Task: estimate the DFT-r2SCAN result for Si-site Ga at the C core of the vacancy-type Frank partial dislocation in hexagonal silicon carbide (SiC) (P63mc) (4H polytype, b = 1/4[0001], ξ along ⟨11-20⟩, faulted (0001) plane, lowest-energy core among those searched, 12.3 Å line length per defect).
Answer: distance from Ga to its nearest atom (in the bulk, charge -1) 2.00 Å and Löwdin charge of Ga (in the bulk, charge -1) 0.53 e